First-principles data

- GaInCu₂ (P4/mmm): DFT-HSE06 (remark: without LO-TO splitting) highest phonon wavenumber at q = 0 (without LO–TO splitting) 151 1/cm
- Sn₂PbZnP₃Sb (P1): DFT-HSE06 computed smallest valence-to-conduction band gap at the same k-point 1.115 eV, directionally averaged hole effective mass (harmonic mean) 0.367 mₑ
- Zn₃PbSSe₃ (Pmm2), in the PbCd₃SSe₃ lattice: DFT-r2SCAN average distance from each atom to its closest neighbor 2.601 Å, ⟨dNN⟩ (Zn site, 4-fold coordination) 2.609 Å
- NbTaSr₂F₁₄ (Pm), under biaxial strain of -0.75% in the (001) plane: DFT-r2SCAN static relative permittivity 8.4